First-principles data

| Compound | Symmetry | System | Theory | Result |
|---|---|---|---|---|
| Cd6S5Se | P3m1 | - | AM05 | volume per atom 25.7 Å^3/atom |
| BiSi2NbO8 | I-4m2 | +0.75% uniaxial strain along [001] | DFT (PBEsol) | theoretical band gap E$_g$ 0.95 eV |
| CoCaC$_2$O$_6$ | R-3, No. 148 | - | PBE+U | largest single-site spin moment (m$_{max}$) 2.750 μB |
| WHfN$_2$ | P-6m2, No. 187 | - | DFT (PBE) | volume per atom 11.0 Å^3/atom |
| CaCO$_3$ (calcium carbonate) | Pnma, No. 62 | (001) biaxial strain, ε = +2.4% | DFT (r2SCAN) | energy difference ΔE with respect to the unstrained lattice 3.654 meV per atom; mean biaxial stress (tension positive) 2.077 GPa |
| MoWNbS$_6$ | - | two-dimensional crystal | DFT (PBE) | lattice constant a 3.252 Å; length of lattice vector b 16.92 Å; average nearest-neighbour interatomic distance 2.424 Å; thickness between the outermost atoms 3.137 Å |
| NiCo$_7$Fe$_2$ | P3m1, No. 156 | - | MEAM (force field) | bulk modulus K 204 GPa |
| SnInAg$_6$ | P4/mmm, No. 123 | - | PET-OMat-S (machine-learned potential) | volume per atom 19.2 Å^3/atom |